Relaxed structures from a DFT study of interstitial O near the interface of Al2O3 on GaN(0001)

They can include metastable forms and reference structures, such as a clean host or a free molecule. Learned potentials proposed many of the starting structures, and made any amorphous part.

A periodic cell (Al52Ga75H4N75O80, charge +2), relaxed in r2SCAN:
286
Lattice="11.4785 0 0 -0.4415 11.47 0 -0.3313 -0.3754 23.6772" pbc="T T T"
N 7.844 5.518 0.027
N 0.785 10.109 0.026
N 8.726 2.474 0.101
N 2.521 4.021 0.063
N 10.941 4.809 0.119
N 6.954 8.571 0.143
N 6.521 0.188 0.211
N 0.324 1.709 0.185
N 4.739 6.281 0.157
N 1.678 7.09 0.233
N 3.894 9.385 0.178
N 10.035 7.858 0.282
N 9.146 10.905 0.27
Ga 7.332 3.758 0.634
Ga 5.145 1.501 0.65
Ga 2.153 2.213 0.672
Ga 10.459 3.026 0.73
Ga 4.303 4.487 0.729
Ga 1.23 5.27 0.747
Ga 2.535 10.646 0.724
Ga 8.281 0.738 0.811
Ga 9.552 6.037 0.757
Ga 6.54 6.77 0.752
Ga 3.478 7.595 0.793
Ga 0.334 8.383 0.809
Ga 5.658 9.844 0.803
Ga 10.955 11.352 0.771
Ga 8.67 9.105 0.866
N 7.366 3.756 2.645
N 8.266 0.695 2.745
N 5.167 1.46 2.653
N 2.102 2.227 2.656
N 10.481 3.004 2.732
N 4.291 4.512 2.704
N 1.237 5.298 2.715
N 9.59 6.056 2.731
N 6.521 6.806 2.722
N 3.433 7.586 2.739
N 5.637 9.868 2.746
N 2.527 10.647 2.7
N 10.941 11.399 2.725
N 0.347 8.361 2.754
N 8.712 9.117 2.797
Ga 10.943 4.814 3.197
Ga 6.483 0.196 3.338
Ga 3.417 0.957 3.33
Ga 0.357 1.71 3.309
Ga 8.664 2.489 3.284
Ga 5.616 3.231 3.307
Ga 2.541 3.993 3.331
Ga 7.821 5.515 3.325
Ga 4.753 6.293 3.335
Ga 3.857 9.382 3.346
Ga 1.673 7.086 3.358
Ga 10.053 7.844 3.356
Ga 6.945 8.587 3.383
Ga 0.787 10.143 3.387
Ga 9.168 10.908 3.372
O 10.966 4.857 5.216
N 6.486 0.186 5.292
N 3.386 0.968 5.304
N 0.31 1.758 5.296
N 8.663 2.464 5.254
N 5.62 3.235 5.279
N 2.512 3.998 5.309
N 7.861 5.511 5.293
N 4.755 6.3 5.298
N 1.659 7.084 5.314
N 10.071 7.833 5.317
N 6.965 8.594 5.334
N 3.849 9.38 5.303
N 0.764 10.152 5.343
N 9.182 10.905 5.334
Ga 10.407 3.023 5.652
Ga 8.25 0.658 5.93
Ga 5.163 1.455 5.932
Ga 7.374 3.742 5.931
Ga 4.31 4.512 5.913
Ga 6.525 6.804 5.935
Ga 3.446 7.597 5.935
Ga 5.62 9.869 5.938
Ga 11.372 -0.041 5.998
Ga 2.071 2.224 5.993
Ga 1.324 5.332 5.985
Ga 9.557 6.111 5.951
Ga 0.347 8.363 5.977
Ga 8.737 9.116 5.956
Ga 2.535 10.652 5.97
N 10.655 3.449 7.521
N 8.207 0.544 7.878
N 5.171 1.445 7.883
N 7.428 3.707 7.882
N 4.32 4.51 7.857
N 1.335 5.353 7.93
N 9.635 6.05 7.88
N 6.576 6.783 7.878
N 3.47 7.59 7.881
N 0.365 8.319 7.932
N 8.772 9.087 7.907
N 5.619 9.834 7.883
N 2.536 10.637 7.924
N -0.069 -0.102 7.967
N 2.074 2.209 7.967
N 10.399 2.465 8.269
Ga 6.448 0.129 8.546
Ga 5.621 3.232 8.496
Ga 4.793 6.3 8.483
Ga 6.985 8.596 8.505
Ga 3.869 9.364 8.544
Ga 3.44 0.934 8.597
Ga 8.482 2.265 8.589
Ga 2.598 3.983 8.57
Ga 11.068 5.02 8.61
Ga 7.872 5.5 8.557
Ga 1.75 7.126 8.591
Ga 10.079 7.835 8.592
Ga 0.815 10.064 8.634
Ga 9.185 10.863 8.589
Ga 0.522 1.493 8.873
N 5.659 3.251 10.412
N 4.807 6.316 10.401
N 7.009 8.655 10.432
N 6.504 0.227 10.485
N 3.423 0.923 10.547
N 8.744 2.424 10.482
N 2.628 3.965 10.522
N 10.924 4.736 10.512
N 7.851 5.523 10.506
N 10.096 7.743 10.534
N 3.865 9.372 10.48
N 9.239 10.877 10.532
N 1.725 7.032 10.559
N 0.819 10.01 10.591
N 0.418 1.587 10.782
Ga 1.275 5.219 11.033
Ga 10.506 2.91 11.122
Ga 7.405 3.726 11.063
Ga 4.412 4.556 11.075
Ga 6.537 6.861 11.071
Ga 3.521 7.584 11.099
Ga 8.786 9.094 11.102
Ga 5.648 9.902 11.064
Ga 8.285 0.623 11.202
Ga 5.186 1.51 11.161
Ga 2.558 10.609 11.23
Ga 2.201 2.212 11.309
Ga 9.559 6.016 11.289
Ga 0.363 8.23 11.278
Ga -0.498 11.229 11.371
H 8.303 0.59 12.731
O 1.092 5.051 12.84
O 6.612 7.379 12.827
O 4.848 1.928 12.913
O 7.338 3.375 12.868
O 4.795 4.774 12.908
O 3.904 7.494 12.89
O 9.094 8.959 12.92
O 5.359 9.983 12.872
O 10.395 3.032 13.05
O 1.866 2.507 13.11
O 9.06 6.125 13.126
O -0.232 10.692 13.132
O 2.573 10.853 13.105
O 0.243 7.859 13.168
Al 5.608 3.302 13.745
Al 8.161 7.671 13.676
Al 0.492 3.623 13.814
Al 5.318 8.369 13.816
Al 8.737 2.91 13.889
Al 4.044 6.052 13.928
Al 4.195 10.882 13.931
Al 0.85 6.393 13.962
Al 10.582 9.198 14.104
Al 1.148 11.155 14.346
Al 2.801 2.439 14.63
O 8.655 1.329 14.733
O -0.284 5.229 14.822
O 2.444 6.194 14.762
Al 9.352 5.733 14.923
O 6.977 8.62 14.851
O 5.523 0.481 15.006
O 4.118 3.619 14.995
O 4.267 9.415 14.967
O 5.103 6.85 15.059
O 9.664 7.625 15.096
O 0.407 0.804 15.182
O 6.659 2.986 15.216
O 8.994 4.012 15.191
O 0.721 9.632 15.248
O 9.442 10.244 15.226
O 3.017 0.766 15.252
Al 10.136 0.502 15.382
O 1.316 3.183 15.408
Al 7.02 1.178 15.586
O 7.547 5.947 15.633
Al 7.956 9.646 15.952
Al 6.514 7.316 16.133
Al 7.467 4.229 16.287
Al 4.494 0.847 16.501
Al 2.431 6.5 16.512
Al -0.147 5.059 16.632
O 7.25 11.107 16.556
Al 0.594 1.981 16.662
Al 4.354 3.98 16.73
Al 4.077 9.165 16.66
O 10.305 1.442 16.856
O 0.749 6.504 16.872
O 2.595 8.223 16.851
Al 0.984 9.103 16.902
O 9.742 5.827 16.958
Al 9.628 7.612 17.027
O 7.975 8.269 17.08
O 6.139 1.455 17.198
O 3.802 2.385 17.263
O 5.333 8.06 17.346
O 5.927 4.55 17.358
O 3.228 5.219 17.42
O 10.771 8.906 17.436
O -0.044 3.561 17.536
O 3.973 10.76 17.455
O 8.493 3.835 17.777
Al 9.548 2.475 18.04
Al 7.135 0.386 18.078
O 1.505 1.415 18.13
O 1.556 9.867 18.479
Al 9.055 5.372 18.699
O 8.477 1.205 18.768
Al 3.268 2.329 18.948
O 9.694 7.226 19.001
Al 5.067 7.69 19.061
Al 10.265 9.321 19.111
Al 1.524 -0.011 19.209
Al 5.883 4.654 19.189
O 5.897 10.809 19.247
O -0.638 11.035 19.301
Al 0.293 3.475 19.403
O 2.117 3.69 19.361
Al 2.919 5.332 19.371
O 4.64 6.026 19.425
O 1.661 6.654 19.45
O 3.743 8.824 19.431
O 8.674 10.134 19.355
Al 4.084 10.665 19.354
O 10.548 2.204 19.518
O 10.687 4.965 19.489
O 3.388 0.617 19.596
Al 1.938 8.456 19.649
Al 9.85 0.511 19.676
O 4.79 3.289 19.651
O 7.524 5.225 19.702
Al -0.201 6.681 19.821
O 6.494 8.106 19.935
Al 7.102 9.702 19.86
O 0.105 8.519 20.079
O 1.57 -0.264 21.134
O 6.714 2.095 21.34
O 0.522 3.623 21.324
O 3.03 5.155 21.299
O 3.972 10.64 21.323
O 9.313 0.644 21.412
O 3.398 2.3 21.547
Al 5.222 2.952 21.524
O 5.793 4.78 21.525
O 2.029 8.661 21.471
O 8.945 3.872 21.581
Al 7.588 5.148 21.626
O 10.785 6.343 21.568
O 7.227 9.774 21.632
Al 3.159 0.473 21.657
O 8.014 6.934 21.723
O 4.823 7.657 21.744
O 10.018 9.281 21.736
Al 0.466 9.606 21.748
Al 2.228 3.654 21.842
Al 8.334 2.145 21.876
Al 10.592 4.54 21.887
Al 6.623 8.083 21.874
Al 4.469 5.911 21.963
Al 3.658 9.019 21.994
Al 9.62 7.549 22.127
Al 8.752 10.491 22.125
H -0.031 1.315 22.839
H 6.215 -0.218 22.866
H 1.346 6.754 22.889
N 3.08 0.529 23.641
N 5.244 2.88 23.64

A periodic cell (Al52Ga75H4N75O80), relaxed in r2SCAN:
286
Lattice="11.4785 0 0 -0.4415 11.47 0 -0.3313 -0.3754 23.6772" pbc="T T T"
N 7.869 5.509 0.035
N 0.797 10.11 0.015
N 8.744 2.471 0.103
N 2.527 4.021 0.087
N 10.961 4.8 0.124
N 6.969 8.564 0.14
N 6.545 0.192 0.216
N 0.34 1.705 0.178
N 4.758 6.274 0.156
N 1.691 7.077 0.248
N 3.915 9.387 0.169
N 10.045 7.843 0.277
N 9.158 10.899 0.273
Ga 5.165 1.5 0.667
Ga 2.161 2.205 0.698
Ga 7.359 3.751 0.67
Ga 2.549 10.642 0.727
Ga 8.306 0.745 0.839
Ga 10.477 3.021 0.761
Ga 4.316 4.483 0.75
Ga 1.227 5.258 0.807
Ga 9.582 6.017 0.801
Ga 6.564 6.762 0.766
Ga 3.501 7.595 0.789
Ga 0.34 8.383 0.802
Ga 5.681 9.846 0.807
Ga 10.967 11.355 0.783
Ga 8.689 9.095 0.877
N 5.193 1.461 2.657
N 2.112 2.214 2.669
N 10.503 2.983 2.711
N 7.399 3.745 2.672
N 4.305 4.505 2.716
N 6.541 6.798 2.727
N 3.468 7.594 2.718
N 0.352 8.37 2.727
N 5.671 9.877 2.74
N 2.548 10.64 2.69
N 10.953 11.398 2.723
N 8.296 0.704 2.764
N 1.232 5.287 2.768
N 9.625 6.027 2.754
N 8.733 9.103 2.8
Ga 3.441 0.949 3.331
Ga 5.643 3.233 3.336
Ga 4.769 6.289 3.346
Ga 1.69 7.091 3.308
Ga 3.894 9.391 3.347
Ga 6.518 0.204 3.358
Ga 0.352 1.712 3.357
Ga 8.725 2.494 3.36
Ga 2.55 3.982 3.363
Ga 10.94 4.75 3.392
Ga 7.851 5.513 3.363
Ga 10.074 7.819 3.377
Ga 6.966 8.582 3.396
Ga 0.799 10.146 3.387
Ga 9.185 10.898 3.391
N 1.82 7.517 5.178
N 6.534 0.209 5.305
N 3.453 0.93 5.289
N 0.339 1.72 5.319
N 8.702 2.454 5.315
N 5.639 3.245 5.297
N 2.558 3.912 5.32
N 10.879 4.668 5.338
N 7.873 5.524 5.316
N 4.772 6.293 5.302
N 10.09 7.816 5.329
N 6.979 8.592 5.34
N 3.946 9.449 5.292
N 0.779 10.226 5.326
N 9.185 10.887 5.342
Ga 5.199 1.461 5.949
Ga 4.303 4.51 5.943
Ga 6.552 6.794 5.949
Ga 3.575 7.678 5.933
Ga 11.375 -0.039 6.003
Ga 8.284 0.677 5.965
Ga 2.125 2.127 5.983
Ga 10.438 2.909 5.993
Ga 7.403 3.748 5.956
Ga 9.647 6.027 5.981
Ga 0.302 8.479 5.996
Ga 8.753 9.092 5.969
Ga 5.681 9.91 5.96
Ga 2.565 10.636 5.967
Ga 1.114 4.818 6.16
O 1.355 6.593 6.208
N 8.285 0.65 7.916
N 5.177 1.443 7.897
N 2.101 2.152 7.945
N 7.415 3.732 7.906
N 4.3 4.496 7.883
N 9.617 6.008 7.929
N 6.54 6.803 7.892
N 3.444 7.57 7.869
N 0.331 8.355 7.944
N 8.763 9.08 7.918
N 5.634 9.874 7.905
N 2.539 10.612 7.917
N -0.081 -0.096 7.957
N 10.487 2.913 7.954
N 1.171 5.078 8.108
Ga 1.65 6.989 8.417
Ga 5.637 3.227 8.511
Ga 4.762 6.29 8.487
Ga 6.977 8.607 8.514
Ga 3.862 9.347 8.542
Ga 6.508 0.19 8.562
Ga 3.433 0.901 8.595
Ga 0.343 1.657 8.65
Ga 8.715 2.424 8.562
Ga 2.597 3.902 8.618
Ga 7.842 5.524 8.562
Ga 10.07 7.784 8.588
Ga 0.795 10.09 8.632
Ga 9.192 10.867 8.582
Ga 10.845 4.695 8.655
N 5.635 3.243 10.436
N 4.776 6.306 10.408
N 6.987 8.655 10.445
N 6.484 0.234 10.505
N 3.404 0.907 10.55
N 8.732 2.431 10.498
N 7.808 5.526 10.524
N 1.688 7.004 10.494
N 10.065 7.74 10.54
N 3.85 9.358 10.48
N 9.216 10.875 10.528
N 0.347 1.626 10.646
N 2.617 3.941 10.56
N 10.847 4.721 10.609
N 0.804 10.014 10.589
Ga 1.222 5.203 10.983
Ga 7.393 3.711 11.059
Ga 4.386 4.546 11.087
Ga 6.502 6.862 11.069
Ga 3.463 7.563 11.062
Ga 8.773 9.098 11.09
Ga 5.627 9.907 11.059
Ga 8.273 0.647 11.19
Ga 5.152 1.51 11.173
Ga 2.129 2.187 11.24
Ga 10.465 2.903 11.174
Ga 0.35 8.211 11.22
Ga 2.541 10.595 11.218
Ga 9.524 6.015 11.292
Ga -0.513 11.257 11.306
H 8.299 0.578 12.723
O 1.109 5.024 12.83
O 6.571 7.389 12.831
O 4.807 1.926 12.947
O 7.32 3.37 12.884
O 4.783 4.778 12.925
O 3.865 7.498 12.874
O 9.069 8.961 12.921
O 5.328 9.995 12.874
O 1.828 2.439 13.074
O 10.393 2.99 13.105
O 9.016 6.134 13.143
O 0.227 7.852 13.146
O -0.256 10.712 13.102
O 2.555 10.844 13.099
Al 5.604 3.306 13.749
Al 8.127 7.677 13.661
Al 0.506 3.597 13.796
Al 5.279 8.381 13.799
Al 8.724 2.906 13.9
Al 4.019 6.066 13.914
Al 0.84 6.379 13.921
Al 4.169 10.901 13.936
Al 10.568 9.198 14.063
Al 1.128 11.146 14.306
Al 2.827 2.409 14.558
O 8.648 1.333 14.757
O -0.292 5.242 14.82
O 2.42 6.2 14.763
Al 9.336 5.745 14.916
O 6.959 8.625 14.852
O 5.531 0.47 15.018
O 4.113 3.599 14.998
O 4.24 9.422 14.968
O 5.073 6.863 15.056
O 9.654 7.629 15.103
O 0.414 0.79 15.178
O 3.036 0.753 15.236
O 6.649 2.982 15.233
O 8.978 4.023 15.195
O 0.713 9.632 15.23
O 9.438 10.244 15.216
Al 10.14 0.5 15.368
O 1.344 3.163 15.38
Al 7.019 1.176 15.596
O 7.523 5.947 15.652
Al 7.955 9.644 15.942
Al 6.494 7.322 16.121
Al 7.46 4.228 16.295
Al 4.495 0.845 16.503
Al 2.413 6.493 16.511
Al 0.612 1.971 16.639
Al -0.166 5.056 16.624
O 7.251 11.098 16.563
Al 4.347 3.971 16.726
Al 4.062 9.162 16.658
O 10.318 1.426 16.851
O 0.746 6.473 16.925
O 2.576 8.22 16.85
Al 0.978 9.124 16.89
O 9.727 5.833 16.96
Al 9.623 7.619 17.016
O 7.969 8.276 17.081
O 6.142 1.446 17.212
O 3.811 2.378 17.281
O 5.322 8.06 17.345
O 5.922 4.534 17.371
O 3.237 5.224 17.416
O 10.772 8.909 17.435
O -0.047 3.546 17.512
O 3.972 10.757 17.459
O 8.5 3.827 17.779
Al 9.57 2.473 18.026
Al 7.148 0.38 18.082
O 1.502 1.403 18.118
O 1.559 9.873 18.474
Al 9.06 5.37 18.695
O 8.491 1.206 18.763
Al 3.296 2.335 18.968
O 9.698 7.235 19.004
Al 5.07 7.687 19.061
Al 10.264 9.309 19.116
Al 1.527 -0.008 19.208
Al 5.893 4.649 19.199
O 2.127 3.69 19.339
O 8.675 10.133 19.345
O 5.903 10.806 19.251
O -0.634 11.026 19.312
Al 0.305 3.477 19.39
Al 2.927 5.33 19.37
O 4.648 6.022 19.426
O 3.748 8.824 19.426
Al 4.089 10.667 19.355
O 10.564 2.203 19.512
O 10.706 4.969 19.453
O 1.679 6.654 19.464
O 3.395 0.621 19.597
Al 1.944 8.458 19.645
Al 9.858 0.51 19.676
O 4.803 3.285 19.669
O 7.535 5.219 19.704
Al -0.191 6.676 19.81
O 6.499 8.101 19.93
Al 7.109 9.696 19.858
O 0.117 8.514 20.073
O 1.58 -0.261 21.133
O 6.731 2.098 21.34
O 0.538 3.634 21.315
O 3.044 5.144 21.301
O 3.98 10.64 21.317
O 9.318 0.637 21.409
O 5.809 4.78 21.526
O 2.04 8.668 21.464
O 3.402 2.302 21.552
Al 5.238 2.953 21.552
O 8.966 3.868 21.579
Al 7.606 5.14 21.645
O 10.79 6.33 21.555
O 7.237 9.767 21.628
Al 3.166 0.474 21.67
O 8.022 6.928 21.717
O 4.831 7.653 21.737
O 10.022 9.272 21.726
Al 0.475 9.607 21.75
Al 8.348 2.143 21.891
Al 2.234 3.657 21.874
Al 10.611 4.533 21.916
Al 6.633 8.077 21.88
Al 4.481 5.906 21.971
Al 3.669 9.02 21.994
Al 9.628 7.535 22.129
Al 8.761 10.486 22.133
H -0.009 1.311 22.834
H 6.247 -0.206 22.872
H 1.352 6.71 22.904
N 3.096 0.529 23.645
N 5.263 2.881 23.647

A periodic cell (Al52Ga75H4N75O80, charge +1, net moment 1 μB), relaxed in r2SCAN:
286
Lattice="11.4785 0 0 -0.4415 11.47 0 -0.3313 -0.3754 23.6772" pbc="T T T"
N 2.561 3.997 0.026
N 7.859 5.502 0.023
N 0.804 10.097 0.031
N 8.743 2.457 0.087
N 10.968 4.796 0.116
N 6.976 8.56 0.145
N 6.551 0.179 0.221
N 0.355 1.684 0.163
N 4.761 6.271 0.155
N 1.709 7.103 0.191
N 3.921 9.38 0.175
N 10.054 7.848 0.277
N 9.166 10.896 0.28
Ga 5.171 1.488 0.659
Ga 2.173 2.202 0.675
Ga 10.483 2.987 0.701
Ga 7.366 3.741 0.658
Ga 4.336 4.471 0.723
Ga 1.293 5.274 0.674
Ga 9.562 6.031 0.749
Ga 2.557 10.635 0.73
Ga 8.308 0.735 0.838
Ga 6.561 6.759 0.76
Ga 3.504 7.59 0.794
Ga 0.353 8.366 0.813
Ga 5.683 9.837 0.812
Ga 10.978 11.34 0.789
Ga 8.693 9.093 0.878
N 1.328 5.301 2.613
N 5.192 1.447 2.655
N 2.118 2.215 2.659
N 10.511 2.968 2.68
N 7.415 3.732 2.668
N 4.339 4.496 2.692
N 9.613 6.026 2.724
N 6.546 6.795 2.723
N 3.462 7.582 2.733
N 2.546 10.631 2.7
N 10.963 11.387 2.738
N 8.299 0.698 2.768
N 0.362 8.332 2.757
N 8.737 9.093 2.807
N 5.665 9.864 2.751
Ga 11.018 4.778 2.99
Ga 3.438 0.944 3.331
Ga 0.365 1.71 3.35
Ga 5.658 3.215 3.318
Ga 2.584 3.985 3.318
Ga 4.775 6.282 3.337
Ga 6.515 0.191 3.355
Ga 8.734 2.487 3.361
Ga 7.841 5.499 3.353
Ga 1.703 7.066 3.354
Ga 10.07 7.804 3.383
Ga 6.965 8.575 3.398
Ga 3.885 9.375 3.354
Ga 0.804 10.118 3.391
Ga 9.187 10.89 3.39
O 0.028 4.907 4.862
N 6.498 0.173 5.306
N 3.411 0.942 5.295
N 0.343 1.695 5.319
N 8.689 2.416 5.323
N 5.663 3.207 5.283
N 2.621 3.968 5.293
N 7.765 5.524 5.31
N 4.739 6.298 5.298
N 1.714 7.098 5.315
N 10.057 7.799 5.342
N 6.965 8.593 5.346
N 3.876 9.384 5.308
N 0.783 10.094 5.338
N 9.185 10.884 5.344
N 10.469 4.61 5.677
Ga 5.176 1.441 5.946
Ga 4.38 4.49 5.922
Ga 3.466 7.618 5.949
Ga 8.248 0.64 5.969
Ga 2.105 2.208 5.978
Ga 7.401 3.724 5.965
Ga 1.537 5.348 6.022
Ga 6.479 6.817 5.955
Ga 0.345 8.313 5.993
Ga 8.738 9.11 5.979
Ga 5.632 9.875 5.961
Ga 2.541 10.635 5.971
Ga -0.522 11.362 5.997
Ga 10.415 2.735 6.099
Ga 9.403 6.158 6.076
N 8.276 0.658 7.922
N 5.165 1.448 7.892
N 2.083 2.196 7.935
N 7.409 3.734 7.915
N 4.309 4.51 7.867
N 1.207 5.255 7.92
N 6.523 6.815 7.899
N 3.415 7.574 7.896
N 0.334 8.305 7.942
N 8.756 9.091 7.928
N 5.622 9.877 7.906
N 2.524 10.626 7.919
N -0.081 -0.105 7.951
N 10.494 2.9 8.016
N 9.56 6.046 7.986
Ga 5.624 3.226 8.516
Ga 4.753 6.301 8.5
Ga 6.968 8.617 8.528
Ga 3.855 9.364 8.548
Ga 6.494 0.195 8.567
Ga 3.417 0.926 8.586
Ga 8.698 2.428 8.595
Ga 2.571 3.963 8.554
Ga 10.878 4.738 8.563
Ga 7.799 5.523 8.605
Ga 1.667 7.065 8.589
Ga 10.056 7.809 8.627
Ga 0.786 10.077 8.621
Ga 9.184 10.878 8.594
Ga 0.355 1.641 8.672
N 5.62 3.251 10.438
N 4.769 6.32 10.417
N 6.473 0.248 10.509
N 3.39 0.924 10.538
N 8.721 2.442 10.518
N 2.59 3.975 10.501
N 10.867 4.74 10.538
N 6.98 8.665 10.456
N 3.843 9.373 10.482
N 9.208 10.886 10.536
N 0.342 1.626 10.648
N 7.794 5.529 10.55
N 1.687 7.025 10.557
N 10.062 7.759 10.564
N 0.794 10.015 10.581
Ga 1.212 5.213 11.008
Ga 7.375 3.716 11.077
Ga 4.368 4.557 11.079
Ga 6.495 6.872 11.092
Ga 3.48 7.587 11.096
Ga 8.76 9.113 11.115
Ga 5.621 9.921 11.071
Ga 8.262 0.655 11.206
Ga 5.134 1.518 11.18
Ga 2.12 2.209 11.215
Ga 10.468 2.925 11.152
Ga 2.53 10.611 11.214
Ga 9.527 6.019 11.285
Ga 0.334 8.239 11.271
Ga -0.518 11.263 11.317
H 8.278 0.566 12.736
O 1.096 5.035 12.834
O 6.578 7.393 12.848
O 7.309 3.364 12.891
O 4.775 4.784 12.914
O 3.878 7.512 12.892
O 9.068 8.967 12.937
O 5.324 10.006 12.881
O 4.771 1.945 12.951
O 1.836 2.462 13.043
O 10.394 3.012 13.083
O 9.034 6.134 13.139
O -0.252 10.706 13.104
O 2.55 10.838 13.089
O 0.227 7.855 13.167
Al 8.137 7.674 13.678
Al 5.6 3.311 13.756
Al 0.512 3.596 13.797
Al 5.29 8.396 13.817
Al 8.729 2.909 13.896
Al 4.033 6.07 13.921
Al 0.843 6.383 13.944
Al 4.156 10.912 13.947
Al 10.567 9.201 14.087
Al 1.133 11.135 14.314
Al 2.854 2.4 14.517
O 8.66 1.336 14.752
O -0.282 5.234 14.83
O 2.433 6.194 14.76
Al 9.347 5.741 14.918
O 6.963 8.631 14.861
O 5.545 0.479 15.011
O 4.121 3.606 14.992
O 4.245 9.433 14.975
O 5.079 6.865 15.069
O 9.653 7.629 15.105
O 3.059 0.74 15.208
O 0.427 0.783 15.187
O 6.652 2.984 15.234
O 8.978 4.025 15.19
O 0.713 9.617 15.233
O 9.445 10.252 15.229
Al 10.151 0.509 15.377
O 1.37 3.146 15.355
Al 7.031 1.181 15.595
O 7.535 5.955 15.648
Al 7.959 9.65 15.95
Al 6.503 7.326 16.131
Al 7.462 4.233 16.288
Al 4.508 0.848 16.499
Al 2.433 6.503 16.505
Al 0.634 1.992 16.637
Al -0.144 5.088 16.635
O 7.258 11.106 16.564
Al 4.343 3.97 16.722
Al 4.078 9.17 16.664
O 10.331 1.474 16.838
O 0.748 6.538 16.878
O 2.603 8.222 16.852
Al 0.979 9.082 16.888
O 9.739 5.833 16.965
Al 9.621 7.619 17.024
O 7.972 8.279 17.088
O 6.149 1.452 17.212
O 3.812 2.374 17.271
O 5.92 4.542 17.359
O 3.22 5.215 17.417
O 5.335 8.068 17.352
O 10.768 8.91 17.436
O 0.028 3.584 17.512
O 3.985 10.763 17.462
O 8.501 3.832 17.775
Al 9.542 2.463 18.031
Al 7.142 0.376 18.083
O 1.515 1.412 18.125
O 1.559 9.857 18.468
Al 9.064 5.37 18.697
O 8.491 1.192 18.764
Al 3.3 2.321 18.96
O 9.7 7.227 19.008
Al 5.079 7.688 19.064
Al 10.278 9.318 19.114
Al 1.54 -0.016 19.198
Al 5.894 4.648 19.184
O 5.911 10.799 19.254
O -0.622 11.033 19.304
Al 0.313 3.472 19.378
O 2.144 3.679 19.379
Al 2.932 5.331 19.366
O 4.652 6.022 19.417
O 1.672 6.649 19.45
O 3.752 8.82 19.431
O 8.689 10.132 19.357
Al 4.099 10.66 19.357
O 10.559 2.208 19.496
O 10.704 4.963 19.467
O 3.398 0.604 19.593
Al 1.947 8.453 19.644
Al 9.868 0.507 19.674
O 4.813 3.279 19.654
O 7.534 5.219 19.7
Al -0.192 6.676 19.815
O 6.508 8.1 19.937
Al 7.12 9.693 19.862
O 0.118 8.513 20.079
O 1.587 -0.272 21.135
O 6.735 2.08 21.321
O 0.535 3.617 21.31
O 3.049 5.152 21.291
O 3.991 10.632 21.322
O 9.333 0.637 21.409
O 3.428 2.282 21.533
Al 5.248 2.939 21.529
O 5.808 4.771 21.523
O 2.046 8.657 21.468
O 8.961 3.863 21.574
Al 7.602 5.138 21.628
O 10.793 6.33 21.559
O 7.248 9.765 21.635
Al 3.177 0.461 21.663
O 8.029 6.925 21.723
O 4.84 7.649 21.741
O 10.034 9.276 21.737
Al 2.251 3.638 21.807
Al 0.482 9.601 21.755
Al 8.348 2.134 21.873
Al 10.608 4.527 21.886
Al 6.64 8.076 21.88
Al 4.486 5.903 21.966
Al 3.675 9.012 21.995
Al 9.635 7.541 22.124
Al 8.771 10.487 22.136
H 0.016 1.269 22.818
H 6.254 -0.224 22.877
H 1.389 6.811 22.851
N 3.104 0.518 23.643
N 5.279 2.864 23.638
